First-principles data

Within optB86b-vdW, a bilayer of HfSSe (S-Hf-Se from the bottom) on HfSSe (Se-Hf-S from the bottom) in AcB CbA stacking (sites lettered from the bottom, anions in capitals) (remark: not checked against measurements) is found to have an interlayer shear mode frequency in the rigid-layer approximation of 9.2 cm⁻¹ and a rigid-layer breathing mode frequency of 27.8 cm⁻¹.
bilayer GaSe-structure Ga2SeTe in AbbA BaaB stacking with Te faces meeting at the interface (Se-Ga-Ga-Te below, Te-Ga-Ga-Se above) (sites lettered from the bottom, anions in capitals) was studied in optB86b-vdW (remark: not checked against measurements), where its interlayer shear mode frequency in the rigid-layer approximation equals 13.3 cm⁻¹ and its rigid-layer breathing mode frequency equals 23.8 cm⁻¹.